HfSbS<sub>4</sub> [#12], two-dimensional structure, 1L nanosheet
functional: rVV10
remark: doubtful
work function: 6.16 eV

Rh<sub>3</sub>Sn [#139], (100)-oriented surface, slab thickness = 5.9 Å
functional: WC
work function: 4.62 eV

Ba<sub>2</sub>SnBi<sub>2</sub> [#127], (100)-oriented surface, slab thickness = 8.4 Å
functional: LDA
work function: 2.87 eV

AgIn<sub>4</sub> [#87], (100)-oriented surface, slab thickness = 3.4 Å
functional: WC
work function: 4.03 eV

Nb<sub>3</sub>W<sub>2</sub>Mo<sub>2</sub> [#166], (10-11)-oriented surface, slab thickness = 7.7 Å
functional: HISS
work function: 4.16 eV

Sc<sub>4</sub>PdAg<sub>3</sub> [#123], (110)-oriented surface, slab thickness = 7.1 Å
functional: r2SCAN
work function: 3.50 eV

BaPtZn<sub>3</sub> [#36], (010)-oriented surface, slab thickness = 12.0 Å
functional: r²SCAN+D3(BJ)-ATM
work function: 2.86 eV

Pt<sub>3</sub>O<sub>4</sub> [#223], (111)-oriented surface, slab thickness = 6.4 Å
functional: PBEsol
work function: 5.52 eV